DFT results

Within r²SCAN+rVV10 on rev-vdW-DF2 geometries, an ordered monolayer of the thiol C12H23F3S (R-SH → RS* + ½ H2, R = 12,12,12-trifluorododecyl) on bare Cu(111) (3.64 molecules per nm², 1 per cell) (remark: not checked against measurements; without the metal adatoms that real thiolates bind) is found to have a ΔE_rxn per molecule (vs uncoated surface + gas, negative if favourable) of -2.43 eV.